r²SCAN-D4//rev-vdW-DF2 run on solid Ga(C9H21Sb)(tBu)3 (C9H21Sb has SMILES C[CH](C)[Sb]([CH](C)C)[CH](C)C), molecular crystal, space group P21/c, 4 formula units per primitive cell (remark: the same calculation in rev-vdW-DF2 missed its lab check on differences between like compounds) finished: static sublimation energy (no vibrations) = 119.7 kJ/mol, sublimation enthalpy at 298 K (estimated as the static energy minus 2RT) = 114.7 kJ/mol, D4 dispersion part of the static sublimation energy = 84.4 kJ/mol